First-principles data

| Compound | System | Method | Remark | Surface stress along the cell's 5.81 Å edge (positive if tensile) [N/m] | Surface stress perpendicular to the cell's 5.81 Å edge (positive if tensile) [N/m] | Magnitude of the shear surface stress along the cell's 5.81 Å edge [N/m] |
|---|---|---|---|---|---|---|
| free-standing θ-Al2O3(-201) slab (C2/m) with 6 cation layers | Miller indices referred to a 11.8 × 2.9 × 5.6 Å cell, 2×1 surface cell, 2 HF adsorbed per 41 Å² cell on each surface | r²SCAN+rVV10 | not checked against measurements | 5.18 | 0.69 | 0.01 |